Calculated properties

r2SCAN+rVV10 run on α-cristobalite SiO2(101) with 4.9 single silanols per nm², etch step (*O)Si(CH3)3 + HCl(g) → *OH + SiCl(CH3)3(g) (HCl breaking the last Si-O back bond), 1.63 nm² cell (remark: so low a frequency is only rough) finished: lower limit of the transition-state imaginary vibrational frequency = 160 1/cm